Compound; System; Method; Remark; Bader charge on the reacting F atom in the transition state [e]; Bader charge on the reacting Hf atom in the transition state [e]; Bader charge on the reacting Ti atom in the transition state [e]; Bader charge on the reacting Cl atom in the transition state [e]
HfF₄ (amorphous); ligand transfer F* + TiCl4 → Cl* + TiFCl3, which hands Cl to a top Hf atom (originally bonded to 6 F), 1.39 nm² slab cell; r2SCAN+rVV10; one site of one small amorphous model; -0.73; 2.85; 2.12; -0.62